Calculated properties

With BEEF-vdW on rescaled rev-vdW-DF2 geometries, we obtain for outward diffusion of H at the TiN(100) surface (the most weakly bound atom of an adsorbed layer of 9.8 H atoms/nm² (7 per cell), with the others left on the surface, from its most stable site up to 2.15 Å deep to that on the surface) (remark: not checked against measurements; metastable, as a structure with two adatoms bonded lies lower; the saddle leads to a state with another adatom moved; not the effective barrier, as the route passes a lower minimum that would trap the atom) an energy of the saddle point relative to the starting site, without zero-point energy of 0.91 eV.

With DFT-PBEsol, we obtain for Cu diffusion along the Σ11 symmetric tilt grain boundary of fcc Al with boundary plane (332) and tilt axis [1-10] (remark: the same calculation in r2SCAN missed its lab check) a migration energy of the Cu–vacancy pair on Al sites along [1-10] of 0.52 eV, a migration energy of the Cu–vacancy pair on Al sites along [11-3] of 0.93 eV and a barrier to copper migration by an interstitial or interstitialcy mechanism along [1-10] of 0.58 eV.